At the r²SCAN+rVV10 level, cubic Pt(111) deposited on orthorhombic CrB(111) shows a work of separation of 4.21 J/m², a shortest distance across of 2.04 Å and a contact potential of 0.739 eV.
According to r²SCAN+rVV10, tetragonal MgAs4(100) deposited on orthorhombic P(010) has a work of separation of 0.270 J/m², a shortest distance across of 2.76 Å and an interface dipole of 0.199 eV.
At the r²SCAN+rVV10 level, the Sn(100)–1L-α-In2Se3 (tetrahedral In down) interface shows a unrelaxed work of separation of 0.309 J/m², a spacing of 3.43 Å, a work function of the contact of 4.19 eV and a change of vacuum level on adding the sheet of 1.41 eV.
At the r²SCAN+rVV10 with HSE06 band edges level, cubic MgS(100) with an orthorhombic CsO(011) overlayer shows a valence offset (film less substrate) of 2.99 eV and a conduction offset (film less substrate) of 2.39 eV.
At the r²SCAN+rVV10 level, trigonal ZrS2(0001) deposited on cubic Mg2Ge(110) shows a work of separation of 0.613 J/m², a shortest distance across of 2.46 Å and an interface dipole of 1.63 eV.
At the r²SCAN+rVV10 level, Zn2AsI [I-42d] shows a density of 5.16 g/cm³, an energy above competing phases of 3 meV/atom and a cohesive energy of 2.35 eV/atom.
At the r²SCAN+rVV10 level, cubic Li2Se(110) deposited on monoclinic TiS3(001) shows a work of separation of 0.265 J/m², a shortest distance across of 3.09 Å and an interface dipole of 0.0451 eV.
According to r²SCAN+rVV10 with HSE06 band edges, cubic SrTiO3(100) with a cubic ZrOS(100) overlayer, fit 2 has a valence offset (film less substrate) of 1.80 eV and a conduction offset (film less substrate) of 1.95 eV.
At the r²SCAN+rVV10 level, cubic LiBr(100) deposited on cubic Si(100), fit 2 shows a work of separation of 0.368 J/m², a shortest distance across of 2.49 Å and an interface dipole of -1.04 eV.
At the r²SCAN+rVV10 with HSE06 band edges level, 1L-MoxW1−xTe2 (x = 0.5)/1L-HfS2 (remark: unreliable, as it has next to no gap; this method failed a lab check: barrier for holes) shows a hole barrier from the lower sheet into the upper of -1.85 eV.
At the r²SCAN+rVV10 level, Fm-3m NdSe(100) on Fm-3m Cu(111) shows a work of separation of 1.78 J/m², a shortest distance across of 2.71 Å and a contact potential of -2.45 eV.
According to r²SCAN+rVV10, F-43m BeS(110) on P63/mmc MoSe2(0001), fit 2 has a work of separation of 0.245 J/m², a shortest distance across of 3.44 Å and an interface dipole of -0.0377 eV.
At the r²SCAN+rVV10 level, ordered CdGe0.5Si0.5As2 [I-4, no. 82] shows a shear modulus of 32 GPa and a Young's modulus of 84 GPa.
At the r²SCAN+rVV10 level, cubic Al(111) deposited on cubic BaNbO3(111), fit 3 shows a work of separation of 2.33 J/m², a shortest distance across of 2.67 Å and a contact potential of -0.0481 eV.
At the r²SCAN+rVV10 level, Pt(111) on ThO2(110) (fluorite structure) shows a spacing of 2.30 Å.
At the r²SCAN+rVV10 with HSE06 band edges level, TiO2(112) [I4_1/amd] with a cubic ZnSe(110) overlayer, fit 2 shows a valence offset (film less substrate) of 2.47 eV and a conduction offset (film less substrate) of 1.22 eV.